Computed values

| Crystal | Case | Theory | Remark | Integrated IR absorption intensity per cell, summed over both in-plane polarisations [km/mol] |
|---|---|---|---|---|
| a-SiO2 terminated by OH at an areal density of 4.1 nm⁻² | band of the Si-O stretch of O bonded to Hf and Si (mixed with the Si-O stretch of OH bonded to Si; the lower in wavenumber of 2 such; one mode per cell) at the reacting site before the step (O)2Hf(NEtMe)2* + H2O → (O)2Hf(NEtMe)(OH)* + HNEtMe (earlier: Hf(NEtMe)4 binds at O-H and loses NEtMe as HNEtMe, then the grafted group loses NEtMe as HNEtMe to another O-H), 1.5 nm² cell | PBEsol | not checked against measurements; one small patch, and a learned potential made the glass; rough, from few k-points | 1100 |